With transition-state theory on ωB97M-V//r2SCAN+rVV10, we obtain for the reaction [C2H3O2]* + RuCp2 → C5H5* + [C2H3O2]Ru(C5H5) (RuCp2 = bis(cyclopentadienyl)ruthenium) at a full inhibitor layer of acetic acid (bound by AcOH + NH2* → C2H3O2* + NH3; 4.3 per nm²) on non-crystalline Si3N4 with 4.3 surface NH2 and 4.3 surface NH per square nanometer (1.16 nm² supercell, gas pressure 10 Pa) (remark: not checked against measurements; from a constrained structure, not a true saddle; its edge-sharing tetrahedra may be unusually reactive; one patch of a glass that a learned potential made; the final products' energy is unknown; the slab has a lower form; with estimated vibrations) a log10 of the net rate per site in s⁻¹ at 150 °C, ignoring competing reactions of -48.9, a log10 of the net rate per site in s⁻¹ at 250 °C, ignoring competing reactions of -39.7 and a log10 of the net rate per site in s⁻¹ at 350 °C, ignoring competing reactions of -33.4.
With transition-state theory on optB88-vdW//r2SCAN+rVV10, we obtain for the reaction O-[C3H9Si]* + MoO2Cl2 → O-MoOCl2(O[C3H9Si])* at a full inhibitor layer of (dimethylamino)trimethylsilane (bound by SiMe3(NMe2) + H* → SiC3H9* + C2H7N; 2.7 per nm²) on amorphous Al2O3 with 7.2 OH per 100 Å² of surface (1.11 nm² supercell, gas pressure 10 Pa) (remark: not checked against measurements; one patch of a glass that a learned potential made; the product can fall back, so it assumes a further step that takes 1 s; the slab has a lower form; with estimated vibrations) a log10 of the net rate per site in s⁻¹ at 250 °C, ignoring competing reactions of -6.3, a log10 of the net rate per site in s⁻¹ at 400 °C, ignoring competing reactions of -5.4 and a log10 of the net rate per site in s⁻¹ at 550 °C, ignoring competing reactions of -6.7.
Calculations on the reaction O-[C2H6ClSi]* + Ru(EtCp)2 → O-Ru(EtCp)* + [C2H6ClSi]EtCp (Ru(EtCp)2 = bis(ethylcyclopentadienyl)ruthenium) at a full inhibitor layer of dichlorodimethylsilane (bound by SiMe2Cl2 + H* → SiC2H6Cl* + HCl; 2.8 per nm²) on amorphous SiO2 with 4.1 OH per 100 Å² of surface (1.45 nm² supercell, gas pressure 10 Pa) with transition-state theory on ωB97M-V//r2SCAN+rVV10 (remark: not checked against measurements; from a constrained structure, not a true saddle; one patch of a glass that a learned potential made; the final products' energy is unknown; the slab has a lower form; with estimated vibrations) yield a log10 of the net rate per site in s⁻¹ at 150 °C, ignoring competing reactions of -56.3, a log10 of the net rate per site in s⁻¹ at 250 °C, ignoring competing reactions of -46.2 and a log10 of the net rate per site in s⁻¹ at 350 °C, ignoring competing reactions of -39.2.
Calculations on the reaction C5H9O2* + H2O → tBuCOOH + OH* at a full inhibitor layer of pivalic acid (bound by tBuCOOH → C5H9O2* + ½ H2; 3.4 per nm²) on bare Cu(111) (1.48 nm² cell, gas at 10 Pa) with transition-state theory on rev-vdW-DF2//r2SCAN+rVV10 (remark: r2SCAN+rVV10 missed its lab check on layers' densities and losses; a higher saddle may lie on the way) yield a log10 of the net rate per site in s⁻¹ at 150 °C, ignoring competing reactions of 0.5, a log10 of the net rate per site in s⁻¹ at 250 °C, ignoring competing reactions of 1.6, a log10 of the net rate per site in s⁻¹ at 350 °C, ignoring competing reactions of 2.3 and a log10 of the net rate per site in s⁻¹ at 450 °C, ignoring competing reactions of 2.7.
With transition-state theory on r2SCAN+rVV10, we obtain for the reaction Ru(tmm)(CO)3 → Ru(tmm)(CO)2* + CO* (Ru(tmm)(CO)3 = tricarbonyl(trimethylenemethane)ruthenium) at a full inhibitor layer of 1,3-dimethylimidazol-2-ylidene (bound by IMe → C5H7N2* + ½ H2; 3.8 per nm²) on clean Ru(0001) surface (1.57 nm² supercell, gas pressure 10 Pa) (remark: not checked against measurements; from a constrained structure, not a true saddle; the final products' energy is unknown; with estimated vibrations) a log10 of the net rate per site in s⁻¹ at 150 °C, ignoring competing reactions of -43.4, a log10 of the net rate per site in s⁻¹ at 250 °C, ignoring competing reactions of -35.4 and a log10 of the net rate per site in s⁻¹ at 350 °C, ignoring competing reactions of -29.8.
With transition-state theory on ωB97M-V//r2SCAN+rVV10, we obtain for the reaction C4H9S* → C4H8 + S* + H* at a full inhibitor layer of butanethiol (bound by BuSH + OH* → C4H9S* + H2O; 3.1 per nm²) on amorphous Ta2O5 with 4.7 OH per 100 Å² of surface (in-plane cell area 1.27 nm²) (remark: r2SCAN+rVV10 missed its lab check on layers' densities and losses; one patch of a glass that a learned potential made; the slab has a lower form) a log10 of the net rate per site in s⁻¹ at 150 °C, ignoring competing reactions of -12.0, a log10 of the net rate per site in s⁻¹ at 250 °C, ignoring competing reactions of -7.2, a log10 of the net rate per site in s⁻¹ at 350 °C, ignoring competing reactions of -3.9 and a log10 of the net rate per site in s⁻¹ at 450 °C, ignoring competing reactions of -1.5.
With transition-state theory on optB88-vdW//r2SCAN+rVV10, we obtain for the reaction [C4H9S]* + MoCl5 → Cl* + [C4H9S]MoCl4 at a full inhibitor layer of butanethiol (bound by BuSH → C4H9S* + H*; 0.8 per nm²) on pristine amorphous HfO2 (1.19 nm² supercell, gas pressure 10 Pa) (remark: not checked against measurements; one patch of a glass that a learned potential made; with estimated vibrations) a log10 of the net rate per site in s⁻¹ at 250 °C, ignoring competing reactions of 1.6, a log10 of the net rate per site in s⁻¹ at 400 °C, ignoring competing reactions of 3.8 and a log10 of the net rate per site in s⁻¹ at 550 °C, ignoring competing reactions of 4.0.
Calculations on the reaction Hf(OiPr)4 → Hf(OiPr)3* + OiPr* (Hf(OiPr)4 = tetraisopropoxohafnium) at a full inhibitor layer of acetic acid (bound by AcOH → C2H3O2* + ½ H2; 7.4 per nm²) on clean W(110) surface (1.48 nm² supercell, gas pressure 10 Pa) with transition-state theory on optB88-vdW//r2SCAN+rVV10 (remark: not checked against measurements; from a constrained structure, not a true saddle; the final products' energy is unknown; with estimated vibrations) yield a log10 of the net rate per site in s⁻¹ at 150 °C, ignoring competing reactions of -97.4, a log10 of the net rate per site in s⁻¹ at 250 °C, ignoring competing reactions of -79.9 and a log10 of the net rate per site in s⁻¹ at 350 °C, ignoring competing reactions of -67.9.
With transition-state theory on r2SCAN+rVV10, we obtain for the reaction [C4H11O3Si]* + Ru(tmm)(CO)3 → [C4H11O3Si]Ru(tmm)(CO)2* + CO (Ru(tmm)(CO)3 = tricarbonyl(trimethylenemethane)ruthenium) at a full inhibitor layer of butyltrihydroxysilane (bound by Si(nBu)(OH)3 → SiC4H11O3* + ½ H2; 5.6 per nm²) on clean TiN(100) surface (1.78 nm² supercell, gas pressure 10 Pa) (remark: not checked against measurements; from a constrained structure, not a true saddle; its electronic state is in doubt; the final products' energy is unknown; with estimated vibrations) a log10 of the net rate per site in s⁻¹ at 150 °C, ignoring competing reactions of -94.7, a log10 of the net rate per site in s⁻¹ at 250 °C, ignoring competing reactions of -77.1 and a log10 of the net rate per site in s⁻¹ at 350 °C, ignoring competing reactions of -65.1.